| Compound | Space group | Theory | Result |
|---|---|---|---|
| NdCu4Be | P-6m2 | DFT-r2SCAN | relative spread of the superconducting gap over the Fermi surface (r2SCAN, with any SOC correction) 42 %; defect-free London length λL calculated with r2SCAN, including the spin-orbit correction if any 46 nm; ξ_clean (r²SCAN, incl. spin-orbit coupling correction, if any) 234 nm; λ × mean-squared phonon energy 223 meV²; logarithmic moment ω_log of the Eliashberg spectral function at the r2SCAN level, after any spin-orbit correction 13.1 meV |
| Zr3TiN4 | R-3m | DFT-r2SCAN | relative spread of the superconducting gap over the Fermi surface (r2SCAN, with any SOC correction) 36 %; defect-free London length λL calculated with r2SCAN, including the spin-orbit correction if any 38 nm; ξ_clean (r²SCAN, incl. spin-orbit coupling correction, if any) 43 nm; λ⟨ω²⟩ (r2SCAN, with any SOC correction) 1164 meV²; logarithmic moment ω_log of the Eliashberg spectral function at the r2SCAN level, after any spin-orbit correction 29.0 meV |
| SmPd2Ga3 | P6/mmm | DFT-r2SCAN | relative spread of the superconducting gap over the Fermi surface (r2SCAN, with any SOC correction) 105 %; defect-free London length λL calculated with r2SCAN, including the spin-orbit correction if any 44 nm; ξ_clean (r²SCAN, incl. spin-orbit coupling correction, if any) 537 nm; λ × mean-squared phonon energy 92.2 meV²; logarithmic moment ω_log of the Eliashberg spectral function at the r2SCAN level, after any spin-orbit correction 11.3 meV |
| Mg7In5 | C2/m | DFT-r2SCAN | relative spread of the superconducting gap over the Fermi surface (r2SCAN, with any SOC correction) 29 %; defect-free London length λL calculated with r2SCAN, including the spin-orbit correction if any 39 nm; ξ_clean (r²SCAN, incl. spin-orbit coupling correction, if any) 845 nm; λ⟨ω²⟩ (r2SCAN, with any SOC correction) 101 meV²; logarithmic average phonon frequency ω_log 8.6 meV |
| ZrNb3C4 | R-3m | DFT-r2SCAN | relative spread of the superconducting gap over the Fermi surface (r2SCAN, with any SOC correction) 31 %; defect-free London length λL calculated with r2SCAN, including the spin-orbit correction if any 49 nm; ξ_clean (r²SCAN, incl. spin-orbit coupling correction, if any) 32 nm; λ⟨ω²⟩ (r2SCAN, with any SOC correction) 1369 meV²; logarithmic average phonon frequency ω_log 26.5 meV |
| La3Ni2In7 | Cmmm | DFT-r2SCAN | relative spread of the superconducting gap over the Fermi surface (r2SCAN, with any SOC correction) 59 %; defect-free London length λL calculated with r2SCAN, including the spin-orbit correction if any 74 nm; ξ_clean (r²SCAN, incl. spin-orbit coupling correction, if any) 278 nm; λ⟨ω²⟩ (r2SCAN, with any SOC correction) 59 meV²; logarithmic moment ω_log of the Eliashberg spectral function at the r2SCAN level, after any spin-orbit correction 7.3 meV; defect-free depairing current density jdp 6.5 MA/cm² |
| Nb2CS MAX phase | P6_3/mmc | DFT-r2SCAN | relative spread of the superconducting gap over the Fermi surface (r2SCAN, with any SOC correction) 25 %; defect-free London length λL calculated with r2SCAN, including the spin-orbit correction if any 55 nm; ξ_clean (r²SCAN, incl. spin-orbit coupling correction, if any) 31 nm; λ × mean-squared phonon energy 712 meV²; logarithmic moment ω_log of the Eliashberg spectral function at the r2SCAN level, after any spin-orbit correction 19.7 meV |
| Sc3Zr5N8 | R-3m | DFT-r2SCAN | relative spread of the superconducting gap over the Fermi surface (r2SCAN, with any SOC correction) 42 %; defect-free London length λL calculated with r2SCAN, including the spin-orbit correction if any 38 nm; ξ_clean (r²SCAN, incl. spin-orbit coupling correction, if any) 116 nm; λ⟨ω²⟩ (r2SCAN, with any SOC correction) 1147 meV²; logarithmic moment ω_log of the Eliashberg spectral function at the r2SCAN level, after any spin-orbit correction 35.8 meV |
| Ti3NbC4 | R-3m | DFT-r2SCAN | relative spread of the superconducting gap over the Fermi surface (r2SCAN, with any SOC correction) 30 %; defect-free London length λL calculated with r2SCAN, including the spin-orbit correction if any 49 nm; ξ_clean (r²SCAN, incl. spin-orbit coupling correction, if any) 319 nm; λ⟨ω²⟩ (r2SCAN, with any SOC correction) 1214 meV²; logarithmic average phonon frequency ω_log 40.4 meV |
| rock-salt NbC | Fm-3m | DFT-r2SCAN | relative spread of the superconducting gap over the Fermi surface (r2SCAN, with any SOC correction) 28 %; defect-free London length λL calculated with r2SCAN, including the spin-orbit correction if any 36 nm; ξ_clean (r²SCAN, incl. spin-orbit coupling correction, if any) 33 nm; λ⟨ω²⟩ (r2SCAN, with any SOC correction) 1353 meV²; logarithmic average phonon frequency ω_log 24.8 meV |
| Nb4SiC3 | P6_3/mmc | DFT-r2SCAN | relative spread of the superconducting gap over the Fermi surface (r2SCAN, with any SOC correction) 21 %; defect-free London length λL calculated with r2SCAN, including the spin-orbit correction if any 64 nm; ξ_clean (r²SCAN, incl. spin-orbit coupling correction, if any) 30 nm; λ⟨ω²⟩ (r2SCAN, with any SOC correction) 1116 meV²; logarithmic moment ω_log of the Eliashberg spectral function at the r2SCAN level, after any spin-orbit correction 24.8 meV |
| Sc4Pd2In5 | P2/m | DFT-r2SCAN | relative spread of the superconducting gap over the Fermi surface (r2SCAN, with any SOC correction) 86 %; defect-free London length λL calculated with r2SCAN, including the spin-orbit correction if any 65 nm; ξ_clean (r²SCAN, incl. spin-orbit coupling correction, if any) 268 nm; λ⟨ω²⟩ (r2SCAN, with any SOC correction) 130 meV²; logarithmic moment ω_log of the Eliashberg spectral function at the r2SCAN level, after any spin-orbit correction 10.9 meV |
| Ti3AlC4 | Pm-3m | DFT-r2SCAN | relative spread of the superconducting gap over the Fermi surface (r2SCAN, with any SOC correction) 27 %; defect-free London length λL calculated with r2SCAN, including the spin-orbit correction if any 50 nm; ξ_clean (r²SCAN, incl. spin-orbit coupling correction, if any) 463 nm; λ⟨ω²⟩ (r2SCAN, with any SOC correction) 981 meV²; logarithmic moment ω_log of the Eliashberg spectral function at the r2SCAN level, after any spin-orbit correction 40.7 meV; thermodynamic critical field Hc at 0 K 11 mT |
| In | I4/mmm | DFT-r2SCAN | relative spread of the superconducting gap over the Fermi surface (r2SCAN, with any SOC correction) 36 %; defect-free London length λL calculated with r2SCAN, including the spin-orbit correction if any 27 nm; ξ_clean (r²SCAN, incl. spin-orbit coupling correction, if any) 230 nm; λ⟨ω²⟩ (r2SCAN, with any SOC correction) 52 meV²; logarithmic moment ω_log of the Eliashberg spectral function at the r2SCAN level, after any spin-orbit correction 5.0 meV; defect-free depairing current density jdp 59 MA/cm² |
| Zr4Al5 | I4/mmm | DFT-r2SCAN | relative spread of the superconducting gap over the Fermi surface (r2SCAN, with any SOC correction) 47 %; λL (clean limit) 73 nm; ξ_clean (r²SCAN, incl. spin-orbit coupling correction, if any) 257 nm; λ⟨ω²⟩ (r2SCAN, with any SOC correction) 240 meV²; logarithmic moment ω_log of the Eliashberg spectral function at the r2SCAN level, after any spin-orbit correction 18.5 meV |
| SrLaGa3 | Cmcm | DFT-r2SCAN | relative spread of the superconducting gap over the Fermi surface (r2SCAN, with any SOC correction) 36 %; defect-free London length λL calculated with r2SCAN, including the spin-orbit correction if any 91 nm; ξ_clean (r²SCAN, incl. spin-orbit coupling correction, if any) 347 nm; λ⟨ω²⟩ (r2SCAN, with any SOC correction) 83 meV²; logarithmic moment ω_log of the Eliashberg spectral function at the r2SCAN level, after any spin-orbit correction 11.1 meV |